Ag5CuSn2 (Pmm2), +3% biaxial strain in the (001) plane / DFT (PBEsol) / first-shell Ag bond distance (max.): 3.110 angstrom / perpendicular strain ε_⊥ along the (001) normal: -3.117 %
α-silver orthovanadate / r2SCAN meta-GGA (remark: doubtful: two programs disagree under PBEsol) / first-shell Ag bond distance (max.): 2.388 angstrom
InAg3O2 (Cmme), at 2 GPa / r2SCAN meta-GGA / first-shell Ag bond distance (max.): 2.106 angstrom / ΔV/V_0: -5.436 %
MoAg (Cmmm, orthorhombic) / DFT (PBEsol) / first-shell Ag bond distance (max.): 2.937 angstrom
LiAg₇O₄ (C2/m, monoclinic), under biaxial strain of +1.5% in the (100) plane / DFT (PBEsol) / first-shell Ag bond distance (max.): 2.057 angstrom / perpendicular strain ε_⊥ along the (100) normal: -2.719 %
dyscrasite (Ag₃Sb) (Pmm2, orthorhombic), -1% uniaxial deformation along [001] / r2SCAN meta-GGA / first-shell Ag bond distance (max.): 3.307 angstrom / mean transverse strain ε_trans: 0.410 %
AuAg₂Bi₂ (Cmce, orthorhombic), under biaxial strain of -2.4% in the (100) plane / r2SCAN meta-GGA / first-shell Ag bond distance (max.): 3.055 angstrom / perpendicular strain ε_⊥ along the (100) normal: 2.427 %
Ag₃In₃Bi₂ (Pm, monoclinic), at 6 gigapascals / r2SCAN meta-GGA / first-shell Ag bond distance (max.): 3.261 angstrom / ΔV/V_0: -9.481 %
xanthoconite (silver thioarsenite), -1% uniaxial deformation along [001] / r2SCAN meta-GGA / first-shell Ag bond distance (max.): 2.589 angstrom / mean transverse strain ε_trans: 0.357 %
Ag₃Au₂InSn₂ (Pm, monoclinic), -0.8% uniaxial deformation along [001] / r2SCAN meta-GGA / first-shell Ag bond distance (max.): 3.281 angstrom / mean transverse strain ε_trans: 0.318 %
AgAlSSe (Cc, monoclinic), under biaxial strain of +1.5% in the (010) plane / DFT (PBE) / first-shell Ag bond distance (max.): 2.709 angstrom / perpendicular strain ε_⊥ along the (010) normal: -1.341 %
NiAgCu₂ (P2₁/m, monoclinic), under biaxial strain of -1% in the (010) plane / DFT (PBEsol) / first-shell Ag bond distance (max.): 2.688 angstrom / perpendicular strain ε_⊥ along the (010) normal: 1.090 %
Au₃Ag₃Sn₂ (Pmm2, orthorhombic), +0.8% uniaxial deformation along [010] / DFT (PBEsol) / first-shell Ag bond distance (max.): 3.068 angstrom / mean transverse strain ε_trans: -0.280 %
CoAgSi2 (Pmn21), at 3 GPa / DFT (PBEsol) / first-shell Ag bond distance (max.): 3.068 angstrom / ΔV/V_0: -2.118 %
orthorhombic Ag₃Sn, +0.75% uniaxial deformation along [100] / DFT (PBE) / first-shell Ag bond distance (max.): 3.060 angstrom / mean transverse strain ε_trans: -0.249 %
AgIn (C2/m, monoclinic), under biaxial strain of -3.6% in the (001) plane / r2SCAN meta-GGA / first-shell Ag bond distance (max.): 3.436 angstrom / perpendicular strain ε_⊥ along the (001) normal: 2.718 %
Na₄AgAlSn₂ (C2/m, monoclinic), +1% uniaxial deformation along [001] / DFT (PBEsol) / first-shell Ag bond distance (max.): 2.805 angstrom / mean transverse strain ε_trans: -0.240 %
CoAu₂AgSn₄ (P2/m, monoclinic), -0.5% uniaxial deformation along [010] / DFT (PBEsol) / first-shell Ag bond distance (max.): 2.825 angstrom / mean transverse strain ε_trans: 0.199 %
Ag₆ZnSn (Pmm2, orthorhombic) / DFT (PBEsol) / first-shell Ag bond distance (max.): 3.014 angstrom
AgAl (Pm, monoclinic), under biaxial strain of +3% in the (001) plane / r2SCAN meta-GGA / first-shell Ag bond distance (max.): 3.023 angstrom / perpendicular strain ε_⊥ along the (001) normal: -3.086 %
Ag3Cu3Sn2 (Pmm2), at 5 GPa / DFT (PBEsol) / first-shell Ag bond distance (max.): 2.959 angstrom / ΔV/V_0: -3.962 %
CoAgGe₂ (Pmn2₁, orthorhombic), at 3 gigapascals / DFT (PBEsol) / first-shell Ag bond distance (max.): 2.820 angstrom / ΔV/V_0: -2.312 %
W₃Ag₂ (Fmmm, orthorhombic) / DFT (PBEsol) / first-shell Ag bond distance (max.): 3.234 angstrom
Ag2PbSnS4 (C2/m), -0.8% uniaxial strain along [100] / DFT (PBEsol) / first-shell Ag bond distance (max.): 2.732 angstrom / mean transverse strain ε_trans: 0.278 %